LDA gives a Sn-for-Al substitution (Sn_{Al}) (8-fold site) in Ca₃Ag₂Al₉ (space group C2/m) (1 in 18) (remark: doubtful: it includes the strain energy of another functional's geometry) a substitutional energy of 0.11 eV. r2SCAN gives the (11-20) CsScS₂ surface (space group P6₃/mmc) (7.7 Å film) a calculated Eg (direct) of 2.512 eV. PBEsol+DMFT gives the (010) Fe₄ZnGa surface (space group C2/m) (4.0 Å film) a maximum PM-phase persistent d-shell moment of 2.319 Bohr magnetons and a maximum equal-time d-shell moment of 2.623 Bohr magnetons. r2SCAN predicts that a neutral La monovacancy (V_{La}) in BaLaAgS₃ (space group P2₁/m) (24-atom cell) has a calculated largest spacing between adjacent energy levels near the Fermi level of 1.706 eV and a calculated gap between the highest occupied and lowest unoccupied levels of 0.000 eV. r2SCAN+SOC gives the (110) TaPd surface (space group P4/mmm) (11.8 Å film) a N(E) within ~0.2 eV of EF of 0.878 states/eV per atom. LDA predicts that a two-dimensional crystal of NbTi₂Mo₂S₁₀ (space group Cm) (2 layers) has a work function Φ of 6.42 eV. MACE-MPA-0 (machine-learned potential) predicts that Co₃Cu₂Al₂ (space group R3m) (remark: without LO-TO splitting) has a top zone-centre optical mode of 342 cm-1. r2SCAN+D3(BJ) predicts that CuB₂C₈N₈ (space group C2/m) has a cell length a of 13.12 Å, a cell parameter along the b axis of 7.256 Å, a cell parameter along the c axis of 5.913 Å, a D_calc of 1.734 g/cm³, an average distance from each atom to its closest neighbor of 1.237 Å and an angle β between the conventional lattice vectors a and c of 93.72 degrees.